First-principles data

At the RPBE//rev-vdW-DF2 level, the IrSi(011) surface reaction cyclo[C(CH2CH3)CH2CH2CH2CH]* → cyclo[C(CH2CH3)CH2CH2CHCH]* + H* (silicon termination, unit cell with b < a < c) (remark: not checked against measurements) shows a Δ_rE for separately adsorbed species of -0.14 eV.

According to rev-vdW-DF2, Al(acac) adsorbed on Cu(111) (acac: acetylacetonate) (remark: this method missed its lab check) has an E_form using solid Al and CH4, H2O and H2 gases as references of 2.94 eV.

At the DFT-PBEsol level, ferroelectric Pca21-phase HfO2 with uncompensated V_O (3.12% of O sites) (pseudomorphic to the polar phase's (111) plane biaxially strained by -2%, adopting its own minimum-energy orientation, Hf32O62 cell) (remark: not checked against measurements) shows an energy relative to the polar orthorhombic Pca2_1 film of -0.3 meV per formula unit.

At the DFT-r2SCAN level, a Ga atom (bonded to 4 O; 3.75 Å from the defect) at an O vacancy holding two H (charge +2; as one H on metal and a hydroxyl; the missing O was bonded to 3 In and 1 Ga; nearest metals Ga at 1.7 Å, In at 2.3 Å, In at 2.6 Å, In at 2.9 Å and In at 3.3 Å) in amorphous In-Ga-Zn-O (In:Ga:Zn = 3:1:1) (remark: not checked against measurements; a learned potential made the glass; without the cell's charged background, about 0.2 eV higher per unit of positive charge; with the core hole its sign may differ) shows a ΔE_B(Ga 1s, initial state) with respect to the pristine-film Ga average of 0.13 eV and an initial-state Ga 1s core-level binding energy shift relative to the same atom in the defect-free structure of 0.00 eV.

At the ωB97M-V/SMD//B3LYP-D4 level, the initial intermediate in aqueous-phase Ga–P bond breaking by HF in the Ga(OH)2(H2O)–PH2 cluster model of GaP (3 further explicit waters, etchant at 1 mol/L, a path on which the metal first binds the new group; at this point: with the bond whole and a new group other than water on the metal) shows a Wiberg bond order between the central Ga and the leaving P of 0.96, an IAO-derived charge of the gallium center of 1.15 e, an intrinsic atomic orbital (IAO) charge of the departing phosphorus of -0.21 e and a Wiberg bond index (WBI) for the new Ga-F bond of 0.56.

According to DFT-PBEsol, the perovskite phase of SrHfO3 (coherent (001) layer, biaxial misfit strain u_m = 0%, single Pnma domain, pseudo-cubic axes ordered a ≤ b, strain-clamped response at 0 K) (remark: not checked against measurements) has an out-of-plane dielectric constant between fields of ±1 MV/cm of 29.3, a P(1 MV/cm) − P(0) along the film normal of 2.51 μC cm⁻² and an energy density ∫E dP on charging to 1 MV/cm along the surface normal of 1.25 J/cm³.

According to DFT (LDA), (In, Sb) co-doped anatase TiO2 (4 In_Ti + 4 Sb_Ti in 8 f.u.) (lowest-energy configuration found, relaxed to zero stress, space group I-4m2, parent anatase axes with a ≤ b) (remark: the same calculation in r2SCAN+rVV10 missed its lab check) has a frequency of the soft mode polarized along a of 237 1/cm, a polar soft-mode frequency ω_SM along b of 237 1/cm, a soft phonon frequency for polarization along c of 236 1/cm, a soft-mode share of the a-axis lattice permittivity of 0.61, a proportion of the ionic dielectric response along b arising from the soft phonon of 0.61 and a soft-mode share of the c-axis lattice permittivity of 0.40.

According to r²SCAN+rVV10, the reaction MoCl5 → MoCl4* + Cl* on bare Ir(111) (1.02 nm² cell) (remark: this method missed its lab check on barriers) has a surface reaction barrier starting from the adsorbed state of 0.14 eV and an energy of the transition state with respect to the separated reactants of -4.01 eV.